Computed values

Calculations on Sr₂CuSi (#160) with PBEsol yield a compression modulus of 24 GPa.

Calculations on CsRbS2 (Imm2) with r²SCAN yield a cell volume per atom of 41 Å3/atom.

With HSE06, we obtain for Sr₂PdAgP₂ (#187) a calculated electronic band gap of 0.0 eV.

Calculations on HfTi₃N₄ (#139) with r²SCAN+D3(BJ) yield a calculated electronic band gap of 0.0 eV.

Calculations on CdZnSn₂Sb₄ (#82) with HISS yield a calculated minimum direct energy gap of 0.662 eV and a harmonic mean of the directional hole effective masses of 0.086 m₀.

With PBEsol, we obtain for ZnAl4Sb4S (R3m) (+3.38% shear strain between [0001] and [1-100]) an energy difference ΔE with respect to the unstrained lattice of 2.367 meV per atom and a shear stress of 0.811 GPa.

With HSE06, we obtain for Nb₂NiAl₃ (#166) a DOS near EF (about ±0.2 eV) of 0.388 states/eV per atom, a Voigt–Reuss–Hill shear modulus of 119.4 GPa, a Hill-averaged Young's modulus of 290.5 GPa, a second-order elastic constant C11 of 323.9 GPa, a second-order elastic constant C12 of 73.60 GPa and a second-order elastic constant C13 of 99.56 GPa.

Calculations on Pb₂HgZnS₄ (#156) with LDA yield a harmonic mean of the directional hole effective masses of 0.362 m₀.